Task: estimate the DFT (PBEsol) result for Mg/O co-substituted wurtzite Al0.67Sc0.33N (8.33% of cation sites Mg, 8.33% of anion sites O) (zero pressure, one Al28Sc16Mg4N44O4 SQS).
Answer: static relative permittivity εr normal to c at constant strain 9.85 and low-frequency dielectric constant for E ∥ c, clamped cell 15.42

Task: estimate the harmonic transition-state theory on RPBE//rev-vdW-DF2 result for the reaction SiCl2I2* → SiClI2* + Cl* on Si-terminated C49-TiSi2(021) (axes a < c < b) (remark: the surface itself rearranges; an adsorbate has partly split; a lower path, on which other bonds change too, may exist).
Answer: log10 of the reverse rate constant in s⁻¹ at 300 °C, per site at unit coverages 1.6